Computed values

DFT (PBEsol) run on HfZrTi2Ta4Ge4 (Amm2), at 8 GPa finished: volume = 16.6 Å³ per atom